Simulation summary

A (001) slab of orthorhombic HfPdSi [Pnma] (11.3 Å thin film) was studied in r2SCAN meta-GGA, where its work function equals 3.87 eV.